DFT results

We ran DD-r2SCANH on V2O5 [Cmcm] and found that its calculated band gap is 4.62 eV. In the lab, V2O5 (orthorhombic, Pmmn) shows a band gap of 2.24 eV (semiconducting state, below transition temperature).
We ran HSE06 on NaInTe2 [I4/mcm] and found that its calculated band gap is 1.34 eV.
We ran PBEsol on CaMnCr2O6 [Amm2] and found that its calculated least direct gap is 1.05 eV.
We ran PBE on W3B2 [P4/mbm] and found that its shear modulus is 175 GPa and its Young's modulus is 447 GPa.
When Lu2TiO5 [P21/m] is calculated with PBE, the energy of formation is -3.37 eV per atom.
We ran r2SCAN's bands with HSE06's correction to the gap (with spin-orbit coupling) on RaCu4SnSe4 [Amm2] (temperature: 300, doping: 20) and found that its calculated band gap with spin-orbit coupling, negative for an overlap is 1.16 eV.
We ran r2SCAN+U on Ba3VO3(BO3) [P21/c] and found that its density is 5.26 g/cm³ and its energy above competing phases is 30 meV/atom.
We ran r2SCAN on Zr2FeH5 [I4cm] and found that its net moment is 0.00 μB per atom.
When Gd2MnFeC4 [P-4m2] is calculated with r2SCAN, the calculated band gap is 0.00 eV.
We ran r2SCAN on CsSbF6 [P6322] and found that its energy of formation is -2.77 eV per atom.
We ran r2SCAN+rVV10 on libethenite-type Zn2(PO4)(OH) and found that its energy of formation is -1.95 eV per atom.
We ran r2SCAN+U on Ruddlesden–Popper Sr4Cr3O10 and found that its density is 5.46 g/cm³.
We ran r2SCAN on La4NiSb2As2 [P63/mmc] and found that its volume is 28.9 Å³ per atom.
When Cs2Ta4O11 [P3m1] is calculated with PBEsol, the energy of formation is -2.73 eV per atom.
When Hf2Rh3Si2 [Pbam] is calculated with PBE, the volume is 15.7 Å³ per atom.
When KAs2BrCl6 [Cmcm] is calculated with HSE06, the calculated band gap is 3.62 eV.